Simulation summary

shorted FeCAP made of (001)-oriented Pca21 Hf0.5Zr0.5O2 and W(110) electrodes, 8 cation planes thick, ordered alloy, bcc W strained to fit the film, abrupt single-domain model, polarization counted from cubic fluorite, with 1/2 O removed and 1/2 N added for each outermost cation at its top interface, polarized toward the top interface, at the interface that the polarization points away from / r2SCAN+rVV10 (remark: not checked against measurements) / surface density of contacts between the film's Hf and the electrode's W: 15.1 per nm² / closest Hf(film)···W(electrode) contact: 2.93 angstrom / average Hf(film)–W(electrode) bond length: 3.51 angstrom